Zn replacing Si near the amorphous SiO2/amorphous InGaZnO4 interface (structural model 2), 5.7 Å into the amorphous SiO2 from interface 2, at a site bonded to 4 O by hybrid DFT (HSE06) (remark: one site in one model; involves a charge at which the stack's own anions bond to each other; not converged with the cell's size; this method missed its lab check) → (0/-1) charge transition level above the VBM of amorphous InGaZnO4 1.99 eV, CTL (0/-1) depth below the a-InGaZnO4 CBM 0.64 eV, (0/-1) charge transition level above the VBM of amorphous SiO2 3.03 eV, CTL (0/-1) depth below the a-SiO2 CBM 4.45 eV